Computed values

Compound  Space group  Case  Theory  Remark  Result
L12 FePt$_{3}$  -  Sc substitutional on Pt, 16.7% Sc doping  PBEsol  not the ground state  DOS near E$_{F}$ (about ±0.4 eV) 0.903 states/eV per atom; DOS spin polarization near E$_{F}$ -48.25 %; cell spin magnetic moment 6.721 μB; highest spin moment of any atom 2.919 μB
Ag2CuSnSe4  I-42m  -  HISS  -  DOS near E$_{F}$ (about ±0.4 eV) 0.423 states/eV per atom
Au2AgIn2Sn  P-4m2  Ni substituting for Au, 1 in 8  r2SCAN+rVV10  -  substitution energy 0.24 eV
CuTa2O6  Immm  Al substituting for Cu (site 2 of 2), 1 in 4  PBEsol+DMFT  -  largest long-lived d-shell local moment in the paramagnetic state 0.887 μB; highest instantaneous on-site magnetic moment of the d electrons 0.963 μB
Ba$_{5}$LaO$_{6}$  No. 12  neutral Ba vacancy (site 1 of 3), pure-element reservoirs, 36-atom supercell  r²SCAN  -  formation energy E$_{f}$ 0.91 eV
In$_{4}$Ga$_{3}$P$_{3}$Sb$_{4}$  No. 1  Mg substitutional on In (site 2 of 4), substitution level 1/8  vdW-DF2  doubtful: it includes the strain energy of another functional's geometry  substitution energy -0.48 eV
filled skutterudite YFe$_{4}$P$_{12}$  -  -  r²SCAN  -  formation energy per atom -0.54 eV/atom
HfSTe  No. 10  -  rVV10  -  mean atomic volume 27.2 Å^3/atom
SrRuO3  I4/mcm  Si substituting for O (6-fold site), 1 in 24  PBEsol  -  substitution energy 5.87 eV
CoIn5  I4/mcm  Ni substituting for Co, 1 in 4  PBEsol  -  DOS near E$_{F}$ (about ±0.4 eV) 0.490 states/eV per atom
CsCl-type LaIn  Pm-3m  -  BEEF-vdW  -  calculated energy gap 0.00 eV
CsAuSe$_{3}$  No. 15  (001) surface, slab thickness = 14.1 Å  HISS+SOC  -  calculated energy gap 2.70 eV
Hf$_{2}$NbCN$_{2}$  No. 107  -  r²SCAN  -  lattice parameter along the a axis 3.194 Å; lattice parameter c 13.63 Å; crystallographic density D$_{x}$ 11.70 g/cm³; mean distance to the closest neighbouring atom 2.230 Å; closest atom–atom distance 2.206 Å
ordered PbSe$_{0.8}$Te$_{0.2}$  No. 139  (001) surface, slab thickness = 15.4 Å  PBEsol  -  surface energy γ 0.25 J m-2
Ag2SnTe3  Cc  -  PBEsol  -  formation energy per atom -0.07 eV/atom
Sr$_{3}$Ni$_{4}$Sb$_{4}$  No. 121  neutral antisite Ni on the Sb sublattice, supercell size: 33 atoms  r²SCAN  -  DOS near E$_{F}$ (about ±0.4 eV) 0.765 states/eV per atom